With HSE06, we obtain for PtCu6 in R-3, no. 148 a bulk modulus B of 145 GPa.